First-principles data

Ir3Ni (I4/mmm), (100)-oriented surface, 3.7 Å thick film by hybrid DFT (HSE06) → work function 5.6 eV
Sc3SiSe (P21/m), (001) surface, 15.1 Å film by hybrid DFT (HSE06) → work function 3.1 eV
Ti8In (I4/mmm), (100) surface, 17.7 Å film by r2SCAN+D3(BJ)-ATM → work function 3.2 eV
Mg3La, (0001) film, about 8 Å thick, with Ca for the outermost La by vdW-DF-cx → work function 2.6 eV
Nb2W3Mo4 (P-3m1), (10-10)-oriented surface, 7.7 Å thick film by r2SCAN+SOC → work function 4.0 eV
Sc2Cu2Sn (Cmmm), (110) surface, 11.8 Å film by r2SCAN+SOC → work function 3.4 eV
CoSeBr (Pmmn), free-standing 2D crystal, layer count 1 by DFT (r2SCAN) → work function 6.0 eV
U2RhC2 (I4/mmm), (001)-oriented surface, 18.5 Å thick film by mBEEF (remark: doubtful) → work function 3.2 eV
MgTi2Ir2, thin film exposing the (101) face, slab thickness of about 11 Å, indexed in the ordered cell, Ir atoms nearest the surface replaced with Rh by hybrid DFT (HSE06) → work function 3.7 eV
CaMnFeSi2 (I-4m2), (100) surface, 7.7 Å film by v2-sregTM → work function 3.9 eV
Pt7Ag6 (R-3m), (10-11)-oriented surface, 4.5 Å thick film by hybrid DFT (HSE06) → work function 4.8 eV
UCuGa (P63/mmc), (10-10)-oriented surface, 11.9 Å thick film by DFT-LDA → work function 4.8 eV
MoZn3 (Pm-3m), (111)-oriented surface, 6.6 Å thick film by DFT (r2SCAN) → work function 4.4 eV
SrAg2Zn2 (P4/nmm), (100)-oriented surface, 6.7 Å thick film by HISS (remark: doubtful) → work function 3.4 eV
NbPt2, thin film exposing the (110) face, about 10 Å thick, with hafnium in place of the outermost niobium by DFT (r2SCAN) → work function 4.5 eV
VPd2 (Immm), (100)-oriented surface, 9.4 Å thick film by DFT (r2SCAN) → work function 4.3 eV
MgLaSn (P4/nmm), (100) surface, 18.4 Å film by optB88-vdW → work function 3.1 eV
Hf3ZrIn3 (P63/m), (0001)-oriented surface, 10.0 Å thick film by hybrid DFT (HSE06) → work function 4.2 eV
MgLa4Cu (P4/mmm), (101)-oriented surface, 10.6 Å thick film by DFT (PBEsol) → work function 2.9 eV
Hf5MoRu4 (P4/mmm), (110)-oriented surface, 6.8 Å thick film by DFT (PBEsol) → work function 4.5 eV
LaYGe3 (Cmcm), (001)-oriented surface, 8.0 Å thick film by HISS → work function 3.6 eV
VNiGe (P21/m), (010) surface, 12.1 Å film by DFT (r2SCAN) → work function 4.7 eV
EuNiSi2 (Cmcm), (001) surface, 6.0 Å film by hybrid DFT (HSE06) (remark: not the ground state) → work function 4.0 eV
Mn2ZnC (P63/mmc), (10-10)-oriented surface, 9.7 Å thick film by hybrid DFT (HSE06) → work function 3.4 eV